Simulation summary

compound  space group  system  functional  remark  net magnetic moment of the simulation cell (spin only) [Bohr magnetons]  maximum site-projected spin moment [Bohr magnetons]
TaMo2ReSe8  Pmm2, orthorhombic  Vac_Se^{0} defect (next to 1 Mo and 2 Ta), 24-atom simulation cell  HSE06  -  0.000  0.526
Sc4In3N7  Imm2  neutral H interstitial, 28-atom cell  HSE06  doubtful  0.000  0.000
CrK₃O₈  I4̄2m, tetragonal  rubidium at the potassium position (12-fold site), 1 out of 6  PBEsol  -  2  0.983
Ag3MnP2O8  P-1, triclinic  Vac_Ag^{0} defect (5-fold site), 42-atom simulation cell  r²SCAN+rVV10  -  11  3.458